Relaxed structures from a DFT study of Ge on Si's site near the interface of SiO2 on Si3N4

They can include metastable forms and reference structures, such as a clean host or a free molecule. Learned potentials proposed many of the starting structures, and made any amorphous part.

A periodic cell (GeH11N81O75Si96, charge -1, net moment 1 μB), relaxed in HSE06:
264
Lattice="11.3 0 0 0 11.3 0 0.0291 0.0511 25.4063" pbc="T T T"
O 8.456 8.894 0.017
O 6.344 10.19 0.152
O 9.046 5.899 0.344
N 1.848 6.55 0.315
Si 6.912 8.669 0.265
Si 3.23 9.769 0.302
N 10.741 7.9 0.444
O 10.529 10.618 0.357
Si 9.626 2.212 0.703
O 5.039 6.014 0.806
N 4.247 8.448 0.815
N 1.696 9.313 0.883
Si 1.13 1.938 1.005
O 11.071 2.88 0.967
Si 3.473 3.868 1.127
Si 6.112 4.841 1.06
N 3.793 11.181 1.087
N 8.312 3.085 1.288
Si 5.522 10.941 1.284
O 2.548 2.558 1.426
Si 10.045 6.623 1.389
N 6.265 1.077 1.611
N 5.07 3.553 1.669
N 9.254 0.854 1.878
Si 1.566 6.137 1.893
N 6.666 8.02 1.857
Si 10.633 11.13 1.922
N 11.238 5.518 1.976
Si 7.77 1.608 2.095
N 0.702 0.874 2.256
N 2.736 4.941 2.251
N 7.127 5.302 2.406
Si 5.065 8.467 2.373
Si 1.329 9.201 2.569
Si 5.5 2.217 2.676
Si 8.046 3.912 2.774
N 5.225 10.106 2.815
Si 7.419 6.936 2.936
N 9.177 7.097 2.891
H 10.301 9.036 2.936
N 11.003 9.765 2.879
Si 3.765 11.05 2.869
N 1.505 7.546 3.053
N 7.058 2.591 3.404
Si 11.017 4.612 3.411
H 3.622 6.966 3.456
N 2.406 10.194 3.513
N 4.288 1.312 3.595
N 0.924 3.426 3.705
N 9.515 3.853 3.707
N 4.43 7.524 3.682
Si 0.733 1.706 3.826
Si 2.436 4.244 3.77
H 9.738 1.834 4.058
N 10.491 1.311 4.471
Si 9.682 6.697 4.517
N 11.191 5.981 4.626
N 6.85 7.367 4.576
N 2.457 5.667 4.672
Si 1.37 6.907 4.677
N 1.972 1.147 4.92
N 3.457 3.53 4.961
Si 3.536 1.87 5.083
N 8.467 5.538 5.115
Si 5.264 7.206 5.138
Si 1.909 10.721 5.089
H 7.417 2.476 5.178
Si 9.061 3.999 5.421
N 0.343 10.412 5.672
Si 10.303 0.308 5.775
N 9.288 7.763 5.836
N 8.075 2.702 5.937
Si 3.322 4.985 5.915
Si 7.808 6.832 5.909
N 4.881 5.665 6.004
N 1.885 7.676 6.184
N 3.079 10.134 6.239
H 10.908 4.933 6.316
N 8.94 10.674 6.264
H 5.562 10.663 6.416
N 5.082 8.268 6.543
N 10.217 4.254 6.616
N 4.192 1.53 6.669
Si 3.371 8.511 6.774
Si 9.311 9.071 6.873
Si 4.288 11.126 6.957
N 10.74 0.837 7.324
N 2.295 5.154 7.338
Si 5.805 5.265 7.409
N 7.019 6.543 7.385
Si 0.369 10.628 7.372
Si 7.486 2.481 7.525
N 6.08 3.535 7.636
Si 1.85 6.778 7.709
N 7.709 9.151 7.723
Si 7.995 10.883 7.731
Si 6.342 8.124 7.828
N 6.814 0.86 7.904
N 10.773 9.273 7.941
N 1.645 0.196 8.137
Si 4.695 2.538 8.067
Si 10.277 3.777 8.214
N 0.61 3.142 8.268
N 3.181 7.677 8.307
Si 0.55 1.481 8.405
N 8.944 2.706 8.489
Si 1.981 4.056 8.604
N 4.229 10.839 8.688
N 4.919 5.531 8.831
N 3.287 3.08 8.868
N 0.608 6.94 8.92
Si 5.679 0.363 9.218
N 8.889 11.148 9.175
Si 0.26 8.59 9.281
Si 4.314 7.005 9.418
N 5.635 8.135 9.446
Si 2.611 10.958 9.42
Si 9.425 1.445 9.559
N 10.243 4.848 9.557
H 5.298 4.976 9.588
N 5.111 1.85 9.694
N 1.71 9.535 9.853
N 11.103 1.255 9.963
N 1.73 4.825 10.14
H 9.385 4.843 10.085
Si 0.267 5.73 10.175
N 6.48 10.64 10.285
Si 3.58 2.284 10.397
N 2.424 0.982 10.657
Si 8.065 11.17 10.662
Si 5.888 9.125 10.822
N 10.923 8.665 10.877
N 8.46 1.564 10.962
N 3.884 6.477 11.016
H 8.816 7.026 11.023
Si 2.944 5.009 11.329
Si 0.667 0.845 11.358
Si 1.191 9.196 11.447
N 3.675 3.46 11.7
N 11.187 6.237 11.818
Si 9.991 7.522 11.753
O 7.069 8.731 11.904
N 4.494 9.149 11.897
N 8.719 10.748 12.221
Si 3.783 7.617 12.299
N 0.964 10.66 12.259
N 2.057 8.001 12.383
Si 9.096 1.16 12.474
N 10.802 1.576 12.586
O 2.25 5.404 12.759
O 5.602 4.712 12.945
Si 1.17 6.602 12.914
Si 7.457 9.921 12.988
N 6.105 11.041 13.017
Si 4.519 3.51 13.252
N 9.616 8.141 13.308
Si 4.633 10.216 13.294
H 10.189 8.952 13.516
O 3.286 11.097 13.495
O 8.041 1.634 13.643
O 5.404 2.216 13.583
N 4.667 7.033 13.743
Si 1.726 10.729 13.776
Si 6.517 1.128 13.935
Si 6.014 5.939 13.916
O 7.461 6.728 13.885
Si 0.122 1.859 14.13
O 1.154 3.088 14.233
O 0.851 6.874 14.492
Si 8.418 7.917 14.512
O 0.97 0.563 14.6
O 3.584 3.699 14.611
N 7.58 9.422 14.639
O 1.527 9.414 14.661
N 4.863 9.524 14.877
O 10.239 2.076 15.183
Si 4.529 7.9 15.232
O 6.203 5.144 15.327
O 6.408 0.513 15.448
Si 2.234 3.279 15.441
Si 1.541 8.011 15.444
Si 6.289 10.177 15.619
O 3.059 7.616 15.813
O 9.117 7.728 15.953
O 2.404 1.869 16.276
O 5.636 7.377 16.323
O 1.545 4.37 16.476
Si 6.33 5.947 16.722
Si 10.231 1.954 16.787
O 10.517 5.789 16.862
O 0.833 8.233 16.867
O 8.733 1.55 17.154
Si 9.301 6.777 17.249
O 6.119 9.961 17.227
O 0.076 0.936 17.277
O 7.823 6.086 17.339
Si 1.683 0.879 17.401
Si 0.217 4.645 17.417
O 10.581 3.347 17.474
O 1.97 10.559 17.499
O 5.466 5.103 17.751
Si 1.231 9.222 18.107
Si 7.952 1.777 18.541
O 4.647 2.788 18.462
O 7.248 3.235 18.599
Si 5.814 10.757 18.618
O 6.817 0.686 18.674
O 9.657 7.503 18.663
O 11.106 9.664 18.74
O 4.367 0.157 18.804
O 2.242 1.55 18.765
Si 5.779 3.904 18.778
O 0.581 5.009 18.928
Si 3.797 1.626 19.207
O 2.111 8.353 19.177
Si 9.979 8.835 19.561
O 9.029 1.471 19.689
O 8.558 9.566 19.757
O 6.034 9.802 19.909
O 5.727 4.628 20.203
O 3.812 6.53 20.307
Si 0.725 4.942 20.538
Si 2.485 7.457 20.509
O 3.86 2.057 20.757
O 1.85 3.82 20.8
Si 7.365 9.81 20.845
O 1.265 6.441 20.905
O 10.591 8.751 21.07
Si 8.923 0.977 21.231
Si 4.836 5.584 21.165
O 10.649 4.507 21.324
O 7.623 11.305 21.466
O 10.189 0.048 21.585
Si 3.098 3.201 21.623
O 2.823 8.499 21.702
O 8.864 2.405 21.992
O 4.026 4.469 22.028
O 5.838 6.499 22.007
O 7.286 8.675 21.987
Si 10.826 9.976 22.149
O 1.101 10.308 22.347
Si 10.016 3.473 22.459
O 2.572 2.426 22.907
O 11.201 2.455 22.852
Si 6.847 7.385 22.904
Si 2.172 9.252 22.969
O 8.135 6.458 23.266
O 10.114 9.513 23.516
O 9.322 4.258 23.698
Si 1.222 2.677 23.753
O 1.221 8.239 23.795
O 3.791 6.809 23.924
O 3.205 9.888 24.055
O 1.073 4.179 24.291
Ge 2.411 5.531 24.252
Si 8.359 5.338 24.433
N 6.208 7.815 24.425
H 9.511 1.759 24.747
O 1.27 1.497 24.883
O 3.529 4.323 25.004
O 6.939 4.776 25.019
Si 4.737 7.236 25.125
Si 9.991 9.305 25.112
Si 1.099 8.029 25.39

A periodic cell (GeH11N81O75Si96, charge -2), relaxed in HSE06:
264
Lattice="11.3 0 0 0 11.3 0 0.0291 0.0511 25.4063" pbc="T T T"
O 6.365 10.207 0.166
N 1.869 6.557 0.294
Si 6.906 8.675 0.265
Si 3.215 9.783 0.296
O 9.025 5.915 0.362
N 10.738 7.903 0.433
O 10.471 10.623 0.364
Si 9.528 2.177 0.739
O 5.065 6.068 0.824
N 4.246 8.469 0.805
Si 1.098 2.125 0.871
N 1.684 9.318 0.865
O 10.896 2.863 1.134
Si 3.441 3.841 1.078
Si 6.083 4.846 1.058
N 3.79 11.182 1.078
N 8.207 3.051 1.293
Si 5.507 10.936 1.289
Si 10.044 6.637 1.389
O 2.598 2.492 1.475
N 6.216 1.079 1.633
N 5.048 3.569 1.676
N 9.184 0.812 1.91
Si 1.573 6.138 1.855
N 6.67 8.04 1.862
Si 10.65 11.179 1.906
N 11.235 5.534 1.96
Si 7.715 1.583 2.14
N 0.689 0.95 2.197
N 2.722 4.93 2.223
N 7.11 5.306 2.407
Si 5.055 8.472 2.362
Si 1.317 9.211 2.549
Si 5.458 2.235 2.68
Si 8.005 3.9 2.771
N 5.203 10.105 2.821
Si 7.414 6.937 2.926
N 9.17 7.101 2.893
H 10.291 9.089 2.92
N 11.009 9.803 2.87
Si 3.745 11.064 2.855
N 1.497 7.557 3.038
N 7.013 2.59 3.441
Si 11.003 4.603 3.373
H 3.632 6.943 3.44
N 2.393 10.202 3.502
N 4.272 1.306 3.608
N 0.914 3.442 3.707
N 9.491 3.863 3.683
Si 2.428 4.246 3.739
N 4.426 7.52 3.672
Si 0.723 1.716 3.758
H 9.714 1.714 3.956
N 10.491 1.333 4.467
Si 9.681 6.692 4.511
N 11.187 5.978 4.614
Si 1.363 6.908 4.646
N 6.848 7.364 4.577
N 2.458 5.673 4.651
N 1.943 1.158 4.912
N 3.447 3.533 4.948
Si 3.507 1.874 5.07
N 8.473 5.535 5.133
Si 5.26 7.207 5.124
Si 1.893 10.736 5.066
H 7.405 2.485 5.164
Si 9.065 3.985 5.395
N 0.334 10.41 5.671
Si 10.306 0.32 5.756
N 9.284 7.766 5.835
N 8.066 2.704 5.93
Si 3.314 4.986 5.89
Si 7.807 6.83 5.905
N 4.872 5.67 6
N 1.881 7.676 6.169
N 3.064 10.143 6.23
H 10.938 4.885 6.271
N 8.94 10.684 6.257
H 5.552 10.674 6.411
N 5.073 8.274 6.533
N 10.236 4.222 6.586
N 4.172 1.538 6.668
Si 3.36 8.518 6.752
Si 9.306 9.079 6.858
Si 4.273 11.134 6.943
N 10.736 0.843 7.318
N 2.29 5.157 7.327
Si 5.796 5.272 7.398
N 7.011 6.551 7.384
Si 0.363 10.634 7.362
Si 7.48 2.49 7.511
N 6.073 3.542 7.635
Si 1.847 6.783 7.688
N 7.702 9.161 7.715
Si 7.992 10.89 7.716
Si 6.333 8.133 7.811
N 6.81 0.866 7.899
N 10.766 9.283 7.942
N 1.639 0.199 8.137
Si 4.687 2.542 8.054
Si 10.277 3.779 8.19
N 0.61 3.145 8.273
N 3.174 7.685 8.296
Si 0.547 1.485 8.395
N 8.938 2.716 8.483
Si 1.98 4.063 8.592
N 4.225 10.842 8.681
N 4.913 5.538 8.825
N 3.286 3.09 8.868
N 0.609 6.948 8.913
Si 5.674 0.368 9.205
N 8.882 11.157 9.168
Si 0.259 8.595 9.271
Si 4.306 7.013 9.403
N 5.628 8.143 9.438
Si 2.61 10.961 9.41
Si 9.422 1.453 9.546
N 10.242 4.856 9.535
H 5.299 4.987 9.581
N 5.107 1.853 9.688
N 1.711 9.539 9.85
N 11.099 1.258 9.958
H 9.375 4.865 10.047
N 1.727 4.831 10.133
Si 0.265 5.736 10.158
N 6.473 10.65 10.284
Si 3.578 2.289 10.388
N 2.423 0.985 10.656
Si 8.06 11.179 10.652
Si 5.886 9.131 10.811
N 10.923 8.669 10.871
N 8.46 1.572 10.956
N 3.882 6.483 11.008
H 8.814 7.031 11.02
Si 0.668 0.849 11.347
Si 2.942 5.014 11.317
Si 1.19 9.2 11.439
N 3.673 3.464 11.696
Si 9.992 7.526 11.744
N 11.185 6.24 11.81
O 7.067 8.737 11.899
N 4.496 9.151 11.896
N 8.716 10.754 12.214
Si 3.783 7.62 12.291
N 0.963 10.663 12.255
N 2.057 8.005 12.38
Si 9.095 1.165 12.465
N 10.803 1.579 12.583
O 2.25 5.408 12.752
O 5.602 4.713 12.944
Si 1.169 6.606 12.904
Si 7.458 9.924 12.982
N 6.106 11.044 13.017
Si 4.514 3.513 13.244
N 9.617 8.146 13.301
Si 4.637 10.216 13.291
H 10.189 8.959 13.505
O 3.291 11.096 13.493
O 8.039 1.641 13.635
O 5.4 2.219 13.583
N 4.671 7.036 13.738
Si 1.729 10.729 13.767
Si 6.517 1.132 13.93
Si 6.017 5.943 13.91
O 7.464 6.733 13.876
Si 0.12 1.854 14.129
O 1.137 3.095 14.25
O 0.851 6.877 14.486
Si 8.422 7.92 14.508
O 0.984 0.568 14.594
O 3.578 3.701 14.604
N 7.584 9.425 14.638
O 1.527 9.417 14.656
N 4.869 9.527 14.878
O 10.229 2.039 15.18
Si 4.534 7.901 15.228
O 6.214 5.149 15.32
O 6.412 0.52 15.444
Si 2.232 3.282 15.446
Si 1.543 8.013 15.438
Si 6.293 10.184 15.622
O 3.062 7.617 15.803
O 9.125 7.718 15.945
O 2.413 1.873 16.278
O 5.639 7.377 16.322
O 1.555 4.374 16.484
Si 6.335 5.946 16.72
Si 10.237 1.943 16.786
O 10.536 5.801 16.896
O 0.843 8.238 16.863
O 8.748 1.531 17.175
O 6.125 9.976 17.232
O 0.092 0.941 17.282
O 7.828 6.09 17.338
Si 9.308 6.784 17.256
Si 1.699 0.881 17.408
O 10.574 3.353 17.441
Si 0.228 4.64 17.434
O 1.986 10.561 17.496
O 5.466 5.092 17.736
Si 1.253 9.221 18.108
O 4.652 2.794 18.504
Si 7.964 1.786 18.558
O 7.256 3.242 18.58
Si 5.826 10.768 18.632
O 6.828 0.697 18.689
O 9.651 7.523 18.663
O 11.129 9.663 18.742
O 4.377 0.165 18.819
O 2.251 1.553 18.771
Si 5.79 3.912 18.784
O 0.602 4.947 18.95
Si 3.799 1.629 19.244
O 2.146 8.35 19.161
Si 9.993 8.848 19.57
O 9.033 1.512 19.718
O 8.577 9.592 19.759
O 6.058 9.819 19.922
O 5.773 4.658 20.194
O 3.818 6.505 20.319
Si 2.503 7.454 20.509
Si 0.75 4.936 20.569
O 3.841 2.034 20.794
O 1.872 3.816 20.855
O 1.264 6.455 20.866
Si 7.39 9.825 20.861
O 10.602 8.757 21.072
Si 4.861 5.575 21.179
Si 8.964 0.992 21.256
O 10.659 4.528 21.336
O 7.661 11.32 21.483
O 10.235 0.061 21.575
Si 3.106 3.186 21.692
O 2.835 8.501 21.69
O 8.951 2.401 22.047
O 4.099 4.422 22.028
O 5.854 6.514 21.999
O 7.305 8.684 21.989
Si 10.853 9.98 22.157
O 1.129 10.309 22.325
Si 10.067 3.51 22.507
O 11.317 2.599 22.914
Si 6.849 7.398 22.919
O 2.611 2.372 22.97
Si 2.186 9.246 22.97
O 8.135 6.465 23.271
O 10.123 9.533 23.512
O 9.352 4.296 23.725
O 1.211 8.253 23.781
Si 1.287 2.419 23.89
O 3.791 6.846 23.897
O 3.216 9.893 24.044
Ge 2.421 5.522 24.112
N 6.195 7.834 24.42
Si 8.349 5.356 24.451
H 9.461 1.743 24.768
O 1.162 1.165 24.924
O 1.286 3.514 25.048
O 3.636 4.394 24.993
O 6.929 4.787 25.015
Si 4.716 7.245 25.116
Si 9.983 9.308 25.114
Si 1.104 8.016 25.381
O 8.475 8.911 25.372
